DFT results

Within PET-MAD-S 1.6 (machine-learned potential), HfTiMo2N4 (space group P2/m, monoclinic) is found to have a lowest optical phonon at the zone centre (negative if imaginary) of -116.5 cm⁻¹.
Within PET-OMAD-S (machine-learned potential), Sc3InAl2N6 (space group P3m1, trigonal) is found to have a lowest optical phonon at the zone centre (negative if imaginary) of 90.74 cm⁻¹, a mean lattice thermal conductivity at 300 K of 9.173 W/(m K), a lattice thermal conductivity across the c axis at 300 K of 9.803 W/(m K), a lattice thermal conductivity along the c axis at 300 K of 7.912 W/(m K) and a mean lattice thermal conductivity at 300 K with a single isotope of each element of 9.178 W/(m K).
Within DFT-LDA, TlCuSe (space group P4/nmm, tetragonal) is found to have a lowest optical phonon at the zone centre (negative if imaginary) of 31.79 cm⁻¹.
Within SevenNet-l3i5 (machine-learned potential), FeIr7 (space group Fm-3m, cubic) (at 15 GPa) (remark: not the ground state) is found to have a lowest optical phonon at the zone centre (negative if imaginary) of 65.65 cm⁻¹.